compound & space group & system & functional & density of states within about 0.2 eV of the Fermi energy [states/eV per atom] \\
\hline
(101)-oriented ScV2Ga4 surface & I4/mmm & 16.0 Å thick film & LDA & 0.763 \\